Calculated properties

[DFT-r2SCAN] YBiMg2O6 in R3, at 600 kelvin: lattice thermal conductivity along the a axis within a single 100 nm grain = 2.8 W/mK, intragranular κ_lat along the b axis (grain size 100 nm) = 2.8 W/mK, c-axis κ_ph within one 100 nm crystallite = 2.6 W/mK
[DFT-r2SCAN] Y4N2SeS2 in C2/m, at 600 kelvin: phonon thermal conductivity (κ_ph) = 3.5 W/mK, isotopically pure κ_ph = 3.5 W/mK, lattice thermal conductivity at a grain size of 100 nm = 2.6 W/mK, thermal diffusivity α (lattice only) = 1.9 mm²/s, isochoric volumetric heat capacity = 1.82 MJ/(m³ K), heat-capacity-weighted anharmonic linewidth-to-frequency ratio in percent = 2.7
[r2SCAN+rVV10] CuAu-I ordered InGaAs2 in P-4m2, at 600 K: median mean free path of heat-carrying phonons = 100 nm, κ-weighted median phonon speed = 2.3 km s⁻¹, median relaxation time τ of the heat carriers = 42 ps
[r2SCAN+rVV10] CuAlCr4Te8 in F-43m, at 300 K: third- to second-order force ratio F_3/F_2 in percent at classical thermal displacements = 19, percentage share of four-phonon interactions in the scattering of heat-conducting phonons = 7, percentage of κ_lat carried by phonon coherences = 1